Computed values

Crystal  Symmetry  Case  Theory  Remark  Electron band mass [m₀]
LiScAuAl  F-43m  -  LDA  -  0.82
GeSbTe  Pnna  -  HISS  -  0.37
NaHgF3  R3c  -  r²SCAN  -  0.49
SnZrO3  R-3  2D sheet, 1 layer  r2SCAN+rVV10  doubtful  1.61